Simulation summary

Within HSE12s, the (100) surface plane of TaNb₁₀ (space group C2/m, #12) (film 16.2 angstroms in thickness) is found to have a calculated band gap of 0.00 eV.

A neutral W vacancy (site 2 of 3) in TaW6Mo (space group Cmmm) (32-atom cell) was studied in r2SCAN+rVV10, where its density of states within about 0.4 eV of the Fermi level equals 0.444 states/eV per atom.

Within DFT-PBEsol, a neutral silver interstitial defect in hexagonal perovskite Ba₃LaRu₂O₉ (30-atom host supercell) is found to have a density of states within about 0.4 eV of the Fermi level of 0.377 states/eV per atom, a spin polarisation near the Fermi level of -47.76 %, a net spin moment of the cell of 4.995 μB and a largest spin moment on one atom of 0.799 μB.

tricopper antimonide (space group R-3m, #166) was studied in DFT-r2SCAN (remark: doubtful), where its density of states within about 0.4 eV of the Fermi level equals 0.255 states/eV per atom.

Within MACE-MPA-0 (machine-learned potential), the (110) surface of Ru3RhAl4 (space group P4/mmm) (6.3 Å film) is found to have a surface energy of 2.23 J/m².

Lithium substituting for copper in Cu3Au-type PdCu₃ (x_Li = 16.7%) was studied in DFT-PBEsol, where its lattice constant a equals 3.654 Å, its mean distance from the doped site to its 12 nearest neighbours equals 2.584 Å and its change in volume per atom equals -0.038 %.

Within OFR2, Mo2WPt6Cu3 (space group Cmmm) (remark: doubtful: it includes the strain energy of another functional's geometry) is found to have an energy of formation of -0.29 eV per atom.

Within MACE-MPA-0 (machine-learned potential), Ti₃Re₈Al (space group P3m1, #156) is found to have an energy of formation of -0.15 eV per atom.

Lithium substituting for magnesium in MgZn₃Si₂O₈ (space group Imm2, #44) (1 of 4 replaced) was studied in r2SCAN+D3(BJ), where its substitution energy equals 2.82 eV.

Within DFT-HSE06, the (110) surface of lautite (CuAsS) (space group Pnma) (7.1 Å film) (remark: doubtful) is found to have an electron affinity of 4.88 eV.

The (110) surface of Cs2In2As2O (space group C2/m) (12.1 Å film) was studied in MS-PBEl, where its calculated smallest direct gap equals 1.226 eV.

Within DFT-HSE06, the (100) surface plane of Ta₆VFe (space group I4/mmm, #139) (film 8.9 angstroms in thickness) is found to have a calculated band gap of 0.00 eV.